Calculated properties

| formula | space group | case | functional | remark | high-frequency relative permittivity |
|---|---|---|---|---|---|
| HoFeO3 | Pnma | on the r2SCAN structure | DFT-HSE06 | on the structure from r²SCAN | 4.97 |
| scheelite-type PbMoO4 | - | - | RPBE | - | 4.78 |
| BaHo2ZnO5 | Pnma, orthorhombic | - | PBE+D3 | - | 4.55 |
| Zn2Te3O8 | C2/c | on the r2SCAN+rVV10 structure | DFT-r2SCAN | - | 4.15 |